SnAu2P2 (space group #164)
functional: PET-MAD-S 1.6 (machine-learned potential)
bulk modulus B: 84 GPa

GaTa2 (space group #139)
functional: hybrid DFT (HSE06)
calculated VBM–CBM gap: 0.00 eV

Ru4AgCo2 (space group #44)
functional: r2SCAN-L
D(E) averaged from about 0.2 eV below to about 0.2 eV above E_F: 1.155 states/eV per atom
spin polarisation in the vicinity of the Fermi level: -23.28 %
largest local spin magnetic moment μ_spin: 1.516 μB

HfAlAgSe4 (space group #82)
functional: HSE03
calculated VBM–CBM gap: 2.46 eV

Pt5Mo3 (space group #25)
functional: WC
remark: doubtful: it includes the strain energy of another functional's geometry
ΔH_f: -0.24 eV atom⁻¹

C12H10Cl2CdN2O4 (space group #2)
functional: mBJ
effective mass of electrons: 6.33 m₀

In3KI4 (space group #65)
functional: r2SCAN-L
average volume per atom: 43.2 Å3/atom

GaIn5N5As (space group #156)
functional: PET-OMAD-S (machine-learned potential)
average volume per atom: 16.4 Å3/atom

Rb2SiH6 (space group Fm-3m), -1% biaxial strain in the (111) plane
functional: r2SCAN0
calculated VBM–CBM gap: 4.18 eV

Fe2Ca2Ge2N (space group #12)
functional: DFT (r2SCAN)
D(E) averaged from about 0.2 eV below to about 0.2 eV above E_F: 0.446 states/eV per atom

FeB-type MnB, up-up-down-down spin configuration
functional: SOGGA
largest local spin magnetic moment μ_spin: 1.456 μB

Au2PtSc (space group #123)
functional: DFT (PBEsol)
remark: without LO-TO splitting
ω_max(Γ): 216 cm⁻¹